monoclinic HfO2 (P21/c), F on O's site next to Nb on Hf's site, charge -1, spin 1/2, on the O site with 3 Hf at a mean 2.08 Å, about C1 symmetry, nucleus: Hf with 7 O at 2.05 to 2.26 Å, 5.69 Å from the atom with the most spin
functional: DD-PBE0 on HSE06 geometries
remark: hardly checked against measurements for such a metal; this charge is never the stable one; the isotropic part lacks core polarization
¹⁷⁷Hf isotropic hyperfine parameter a_iso: -6.02 MHz
¹⁷⁷Hf anisotropic hyperfine parameter b (A∥ = a + 2b): 0.18 MHz